Calculated properties

[DFT-r2SCAN] a-In-Ga-O (cation ratio In:Ga = 2:1), O atom (bonded to 1 In and 3 Ga; 3.35 Å from the defect) at interstitial H (charge -1; as H on metal; nearest metals In at 1.7 Å, In at 2.7 Å, In at 2.9 Å, In at 3.3 Å and In at 3.4 Å) (remark: not checked against measurements; a learned potential made the glass; usually not the lowest form at this charge; includes a lasting rearrangement of the glass; without the cell's charged background, about 0.2 eV higher per unit of positive charge; with the core hole its sign may differ): initial-state chemical shift of the O 1s binding energy from its mean in the defect-free film = 0.74 eV, change in the atom's initial-state O 1s binding energy on introducing the defect = 0.02 eV
[G0W0@ωB97X-D3(BJ)//ωB97X-D3(BJ)] gaseous Cu(MeCp)2, name: bis(methylcyclopentadienyl)copper (remark: not checked against measurements): ionization energy of occupied level 31, counted from the highest, degenerate levels grouped = 17.3 eV, ionization energy of occupied level 32, counted from the highest, degenerate levels grouped = 17.8 eV, ionization energy of occupied level 33, counted from the highest, degenerate levels grouped = 21.0 eV, ionization energy of occupied level 34, counted from the highest, degenerate levels grouped = 22.1 eV, ionization energy of occupied level 35, counted from the highest, degenerate levels grouped = 23.6 eV, ionization energy of occupied level 36, counted from the highest, degenerate levels grouped = 26.5 eV
[r2SCAN+rVV10//rev-vdW-DF2] the reaction Zn(C2H5)2* → Zn(C2H5)* + C2H5* on Ru(0001) precovered with 15.7 Zn per nm², 1.02 nm² cell (remark: the same calculation in rev-vdW-DF2 missed its lab check on clean surfaces' barriers; the clean surface's value is doubtful): transition-state destabilisation relative to the clean surface, both energies referenced to the gas (positive = less stable) = 0.85 eV
[r2SCAN+rVV10] pristine AlN(10-10), O atom (in C12H10Co2O6; bonded to C, and to Al of the surface; O-C 1.28 Å, O-surface Al 1.88 Å; one of 3 alike) of reacted dicobalt hexacarbonyl tert-butylacetylene (rearranged), surface concentration Γ = 0.59 nm⁻² (remark: other products may be lower): height z (z = 0 at the top heavy atom of the adsorbate-free surface) = 1.4 angstrom
[LC-ωPBE-D3(BJ)/SMD//B3LYP-D4] aqueous-phase scission of the indium–phosphorus bond in In(OH)2(H2O)-PH2 (a molecular model for InP) by HF, with 6 extra explicit water molecules and 1 M etchant, route where the new group first attaches to the metal (remark: this method missed its lab check; the metal has fewer neighbors than in many solids, so may react far more easily than its film; the metal may hold too few waters; ωB97M-V's barriers on metals are below measured ones): effective activation Gibbs energy at 25 °C (maximum rise above the lowest preceding minimum, reactants and off-path minima included) = 75.1 kJ mol⁻¹, log10 of the Eyring rate constant per bond (s⁻¹) at 25 °C and 1 M etchant = -0.4
[DFT-r2SCAN] amorphous InGaZnO4 quenched at 3 K/ps, Ga atom (bonded to 4 O; 3.28 Å from the defect) at an O vacancy holding one H (charge -1; as H on metal; the missing O was bonded to 2 In and 1 Zn; nearest metals In at 1.8 Å, In at 1.9 Å, Zn at 2.2 Å, Ga at 3.3 Å and Zn at 3.5 Å) (remark: such values missed their lab check; a learned potential made the glass; it may ionize in a larger cell; metals trap two of the electrons, and in HSE06 such forms are almost never as stable as charge +1): ⁷¹Ga NMR quadrupolar coupling parameter C_Q = -10.9 MHz, EFG asymmetry parameter η = 0.85
[binary-encounter-Bethe (BEB) theory on G0W0 levels//ωB97X-D3(BJ)] gaseous SiO, name: silicon monoxide (remark: this method missed its lab check): maximum total electron-impact ionization cross section = 4.75 Å²
[DFT-r2SCAN] quartz-type GeO2, Sc incorporated on the Ge sublattice (ScGe): closest scandium–oxygen distance, charge state +3 = 1.87 angstrom, Sc off-site displacement, q = +3 = 1.54 angstrom, closest scandium–oxygen distance, charge state 0 = 1.92 angstrom, Sc off-site displacement, q = 0 = 0.64 angstrom, closest scandium–oxygen distance, charge state -1 = 1.96 angstrom, Sc off-site displacement, q = -1 = 0.16 angstrom
[HSE06 + one-dimensional multiphonon theory] CuAu-I ordered As2GaIn [#115], Ag incorporated on the Ga sublattice (AgGa), spin-polarized, total moment 1 μB at charge state -1 and 0 μB at charge state -2 (remark: from an extrapolated curve; other routes probably dominate; depends on where the coupling is taken; such values missed their lab check badly, and real capture can be far faster): hole capture cross section by direct multiphonon emission at 300 K for the defect in charge state -2 = 1.2e-20 cm², hole capture cross section by direct multiphonon emission at 150 K for the defect in charge state -2 = 8.5e-23 cm², hole capture cross section by direct multiphonon emission at 450 K for the defect in charge state -2 = 2.4e-19 cm², Cp (300 K, direct multiphonon capture, defect charge q = -2 before capture) = 2e-13 cm³/s, Ea(σp) near 300 K, q = -2 before capture = 0.20 eV
[B2GP-PLYP-D3(BJ)//ωB97X-D3(BJ)] gas-phase dissociative ionization e⁻ + LaCp2Br → LaCp2⁺ + Br + 2 e⁻ (remark: not checked against measurements): thermochemical threshold at 0 K = 9.46 eV
[DFT-r2SCAN] amorphous Ga2O3, O atom (bonded to 3 Ga at 1.86 to 1.93 Å) (the lower in coupling of 2 such), undefected host, quenched structure no. 6 (remark: such values missed their lab check; a learned potential made the glass): ¹⁷O NMR quadrupolar coupling parameter C_Q = 5.44 MHz, EFG asymmetry parameter η = 0.29
[B3LYP-D4/C-PCM with no outer waters] aqueous [Rh(C3H4N2)(H2O)5]³⁺, octahedral, singlet, ligand bound by 1 ring N, protonated at ring N; ligand, in any protonation state: pyrazole: O–H bond length of the H with the most positive partial charge = 0.976 angstrom, ZPVE = 539.5 kJ mol⁻¹, Rh coordination number = 6
[DD-PBE0 + transition-state theory with r2SCAN prefactors] H interstitial in 1:1:1 (In:Ga:Mg) amorphous In-Ga-Mg oxide, mean across sites (remark: a learned potential made the glass; not checked against measurements): order of magnitude (log10) of the per-second rate at which the proton moves to another O by its lowest-barrier hop at 100 °C, charge state +1 = 4.1, order of magnitude (log10) of the per-second rate at which the proton moves to another O by its lowest-barrier hop at 250 °C, charge state +1 = 6.7, order of magnitude (log10) of the per-second rate at which the proton moves to another O by its lowest-barrier hop at 400 °C, charge state +1 = 8.1
[DFT-r2SCAN] CNTi2 [#141], vacancy-mediated Nb diffusion, ordered compound, not a random alloy, X_Ti–V_Ti pair (X = migrating atom): net Bader charge of the Nb atom in the transition state = 1.97 e, μ(Nb) at the transition state = 0 Bohr magnetons, defect relaxation volume in the saddle-point configuration = 6.2 Å³, minimum Nb-N distance at the transition state = 1.92 angstrom, minimum Nb-C distance at the transition state = 2.31 angstrom
[r2SCAN+rVV10] HBr adsorbed on bare Au(111), coverage 0.86 per nm², intact (remark: the real surface's reconstruction is left out): adsorbate charge state from Bader charge analysis (net charge, electron gain negative) = -0.02 e, work function change upon adsorption = 0.09 eV
[DD-r2SCAN] diamond cubic Si [#227], defect pair of substitutional S and substitutional Te (SSi–TeSi), spin-polarized, total moment 1 μB at charge state +1 and 0 μB at charge state 0 (remark: depends on the cell's size): offset ΔQ of the potential energy curve minima for charge states +1 and 0 = 0.50 amu^½ Å, ΔR_max between charge states +1 and 0 = 0.03 angstrom
[PBE0-D3(BJ)/SMD//B3LYP-D4 with 12 explicit outer waters] [Ce(SO4)(H2O)7]²⁺ + H2O ⇌ [Ce(SO4)(OH)(H2O)7]⁺ + H⁺ (aq), ligand, in any protonation state: sulfate (remark: the same calculation in ωB97M-V/SMD missed its lab check; the method's mean absolute error on like measurements is 2.2 log units): acid dissociation exponent at 25 °C = 0.3
[PBEsol on r2SCAN geometries] IrO2 [#136], vacancy-mediated Na diffusion, replacing iridium, with an iridium-site vacancy as its partner (remark: not checked against measurements; a structure wasn't relaxed in its final electronic state): solute–vacancy binding energy (positive = attractive) = 0.04 eV
[DFT-r2SCAN] a-InGaZnO (In:Ga:Zn = 1:1:2), O atom (bonded to 4 Zn; 3.84 Å from the defect) at an O vacancy with one H 2.1 Å away (charge -1; as H on metal; the missing O was bonded to 1 Ga and 3 Zn; the metals nearest to the vacant site are Ga at 1.5 Å, Zn at 1.7 Å, Zn at 1.8 Å, Zn at 2.0 Å and Zn at 3.3 Å) (remark: such values missed their lab check; a learned potential made the glass; it may ionize in a larger cell; metals trap two of the electrons, and in HSE06 such forms are almost never as stable as charge +1): ¹⁷O NMR quadrupolar coupling parameter C_Q = 2.71 MHz, EFG asymmetry parameter η = 0.76
[RPBE//r2SCAN+rVV10] hydroxylated α-Al2O3 substrate, (0001) face, bridging OH site density 15.3 nm⁻², reaction O-AlMe(OiPr)* + H2O → O-Al(OH)(OiPr)* + CH4 (co-reactant's ligand exchange; following O-H* + AlMe2(OiPr) → O-AlMe(OiPr)* + CH4; the grafted Al is bonded to one O and one OH of the surface), 1.37 nm² surface cell (remark: not checked against measurements): reaction energy at the most stable site found, from separated reactants to separated products = -1.45 eV
[DFT-HSE06] zinc-blende AsGa [#216], defect pair of B incorporated on the Ga sublattice and a H interstitial (B_Ga–H_i), charge 0, spin 1/2, about C3v symmetry, nucleus: Ga with 4 As at 2.44 to 2.46 Å, 5.95 Å from the atom with the most spin, mean of 3 alike (remark: the isotropic part lacks core polarization): principal value of A(⁶⁹Ga) closest to zero = 36.8 MHz, middle principal value of A(⁶⁹Ga) by magnitude = 37.3 MHz, gallium-69 hyperfine parameter along the principal axis of strongest coupling = 48.0 MHz
[rev-vdW-DF2] NH2 on the hfac-covered Ir(111) surface (1.9 hfac nm⁻²), 1.61 nm² cell, hfac: hexafluoroacetylacetonate (remark: this method missed its lab check on clean surfaces; the layer rearranges into a higher form than its reference, and a lower one may exist; the clean surface's cell may differ in width): change in E_ads with respect to the pristine surface (positive = less strongly bound) = -0.10 eV
[binary-encounter-Bethe (BEB) theory on G0W0 levels//ωB97X-D3(BJ)] gaseous GaCl2(OSiH3), name: dichloro(siloxo)gallium (remark: this method missed its lab check): maximum total electron-impact ionization cross section = 14.5 Å²
[r2SCAN ΔSCF on r2SCAN+rVV10 geometries] bare NiSi(010), in the setting Pnma, whose b is the shortest axis, Si atom (bonded to 2 C and 2 Cl) of intact adsorbed SiMe2Cl2, coverage 0.89 per nm² (remark: not checked against measurements; the thin slab distorts; the surface is metastable, as it has a lower form; at best metastable, as a reacted form is lower): core-level Si 2p3/2 binding-energy shift (relative to Si bonded to 2 C and 2 Cl in gaseous SiMe2Cl2, after adding the adsorbate-free surface's work function) = -0.74 eV, initial-state part of the Si 2p3/2 shift (relative to Si bonded to 2 C and 2 Cl in gaseous SiMe2Cl2, after adding the adsorbate-free surface's work function) = 1.14 eV, final-state (screening) part of the Si 2p3/2 shift (relative to Si bonded to 2 C and 2 Cl in gaseous SiMe2Cl2, after adding the adsorbate-free surface's work function) = -1.88 eV
[G0W0@r2SCAN + r2SCAN relaxation energies] HfO4Zr [#65], Pt interstitial (Pt_i) (remark: a lower state may be missing; spin-orbit coupling matters here, and is left out; less sure for a partly filled d or f shell; an unsure finite-size correction; the host's gap may be too narrow; not converged with the cell's size; not checked against measurements): (+4/+2) level relative to the valence band maximum = 2.00 eV
[DFT-HSE06] β-Si3N4 [P63/m], Ag on Si's site, charge +1, spin 2, about Cs symmetry, nucleus: N with 2 Si at 1.69 to 1.71 Å and 1 Ag at 2.02 Å, 3.35 Å from the atom with the most spin, mean of 2 alike (remark: the ground state is unsure): smallest-magnitude principal value of the ¹⁴N hyperfine tensor = -1.07 MHz, ¹⁴N HFC principal value Aii (second largest in magnitude) = 2.36 MHz, principal ¹⁴N hyperfine coupling constant of largest magnitude = 17.5 MHz, part of the ¹⁴N hyperfine constant a_iso due to core-electron spin polarization = -7.32 MHz
[r2SCAN+rVV10] one adsorbed Al atom on an Cu(110) substrate: ΔE for adatom–surface atom exchange = -0.195 eV
[CCSD(T)//ωB97X-D3(BJ)] the gas-phase insertion SiF4 + GeH2 → GeH2FSiF3: ΔH_rxn at 298 K = -55.1 kJ mol⁻¹
[LAK on r2SCAN geometries] a-In-Ga-O (cation ratio In:Ga = 3:1), O atom (bonded to 3 In and 1 Ga; to 2 In and 1 Ga without the defect; 2.52 Å from the defect) at interstitial H (charge -1; as H on metal; nearest metals In at 1.9 Å, In at 2.0 Å, Ga at 2.7 Å, In at 3.2 Å and In at 3.2 Å) (remark: such values missed their lab check; a learned potential made the glass; usually not the lowest form at this charge; includes a lasting rearrangement of the glass): ¹⁷O NMR quadrupolar coupling parameter C_Q = -1.46 MHz
[r2SCAN on HSE06 geometries] monoclinic O2Zr [#14], defect pair of Cl incorporated on the O sublattice and Sc incorporated on the Zr sublattice (ClO–ScZr), charge -1, spin 1/2, on the O site with 3 Zr at a mean 2.09 Å, about C1 symmetry, nucleus: Zr with 6 O at 2.11 to 2.28 Å and 1 Cl at 2.44 Å, with the most spin: N↑ − N↓ in the atom's Voronoi cell = 0.335 electrons
[LAK on r2SCAN geometries] a-Ga-Zn-O (cation ratio Ga:Zn = 2:1), O atom (bonded to 2 Ga and 1 Zn; 2.20 Å from the defect) at interstitial H (charge -1; as a hydroxyl; nearest metals Ga at 2.5 Å, Ga at 2.5 Å, Ga at 2.6 Å, Ga at 3.0 Å and Ga at 3.1 Å) (remark: such values missed their lab check; a learned potential made the glass; metals trap two of the electrons; includes a lasting rearrangement of the glass): ¹⁷O NMR quadrupolar coupling parameter C_Q = 5.29 MHz
[HSE06-D3(BJ)//r2SCAN+rVV10] amorphous SiO2 with 4.1 F per nm², ligand transfer F* + Ga(CH3)3 → CH3* + GaF(CH3)2, which hands CH3 to a top Si atom (originally bonded to 3 O and 1 F), 1.45 nm² cell (remark: r2SCAN+rVV10 missed its lab check on barriers; one patch of a glass that a learned potential made; the surface is metastable, as it has a lower form): Ea from the adsorbed state = 1.44 eV, ETS − E_separated reactants = 0.79 eV, Ea,rev (from the adsorbed products) = 1.31 eV, overall barrier including desorption (largest rise from any state to a later one) = 1.44 eV